Calculated properties

We ran r²SCAN+rVV10 and r²SCAN on InAsSe3 (Cmc21, no. 36) and found that its mean longitudinal polar phonon is 22 meV.
We ran DFT (r2SCAN) on HoPdSn (Pnma) and found that its phonon energy below which half of the resistivity at 77 K lies is 8.8 meV.
We ran r²SCAN+U and HSE06 on Mg3Co2O7 (Cmc21, no. 36) (remark: signs depend on the cell's orientation) and found that its piezoelectric stress coefficient (e15) is 0.16 C/m², its piezoelectric stress coefficient (e24) is 0.09 C/m², its piezoelectric stress coefficient (e31) is -0.30 C/m², its piezoelectric stress coefficient (e32) is -0.11 C/m² and its piezoelectric stress coefficient (e33) is 0.58 C/m².
We ran DFT (r2SCAN) on L12 ScAl3 (Pm-3m, no. 221) and found that its plasma energy is 5.9 eV, its root mean square Fermi speed is 0.89 ×10⁶ m/s, its coupling weighted logarithmic mean phonon energy is 30 meV, its coupling weighted root mean square phonon energy is 32 meV, its lambda times mean square phonon energy is 210 meV² and its phonon energy below which half of lambda lies is 32 meV.
When AlGeTe (R-3m, no. 166) is calculated with HSE06 + SOC, the undoped conductivity over relaxation time (600 K) is 3e-05 ×10¹⁸ per Ω m s and the undoped conductivity over relaxation time (900 K) is 0.0031 ×10¹⁸ per Ω m s.
We ran r²SCAN+U on CrSnO2 (P63/mmc) (at 300 K) and found that its median free path (heat carriers) is 35 nm, its median speed (heat carriers) is 4.4 km/s and its median lifetime (heat carriers) is 7.5 ps.
When NaMnF4 (P21/c, no. 14) (at 300 K) is calculated with r²SCAN+U, the lattice thermal conductivity is 2.5 W/(m K), the isotopically pure lattice thermal conductivity is 2.5 W/(m K), the lattice thermal conductivity in 100 nm grains is 2.2 W/(m K), the lattice thermal diffusivity is 0.94 mm²/s, the isochoric heat capacity is 2.72 MJ/(m³ K) and the heat capacity weighted anharmonic linewidth percent of frequency is 4.1.
We ran DFT (r2SCAN) on stannite-type Cu2FeSnSe4 and found that its mean on site force constant (Cu) is 63 N/m, its mean on site force constant (Fe) is 114 N/m, its mean on site force constant (Sn) is 163 N/m and its mean on site force constant (Se) is 126 N/m.
When MnV2O6 (C2/c, no. 15) (at 300 K) is calculated with r²SCAN+U, the lattice thermal conductivity (a) is 2.3 W/(m K), the lattice thermal conductivity (b) is 2.3 W/(m K) and the lattice thermal conductivity (c) is 3.7 W/(m K).
When KHg(SCN)3 (P21/m, no. 11) is calculated with DFT (r2SCAN) (remark: has imaginary modes; without LO-TO splitting), the top optical phonon is 2175 cm-1.
When ZnIn2TiO6 (R3, no. 146) is calculated with DFT (r2SCAN) (remark: signs depend on the cell's orientation), the piezoelectric stress coefficient (e11) is -0.61 C/m², the piezoelectric stress coefficient (e14) is 0.48 C/m², the piezoelectric stress coefficient (e15) is 1.02 C/m², the piezoelectric stress coefficient (e22) is 0.33 C/m², the piezoelectric stress coefficient (e31) is 2.70 C/m² and the piezoelectric stress coefficient (e33) is 3.81 C/m².
When CsSCN (Pnma, no. 62) is calculated with r²SCAN+rVV10, the rms displacement along one axis at 0 K (Cs) is 0.053 Å, the rms displacement along one axis at 0 K (C) is 0.072 Å, the rms displacement along one axis at 0 K (N) is 0.084 Å and the rms displacement along one axis at 0 K (S) is 0.075 Å.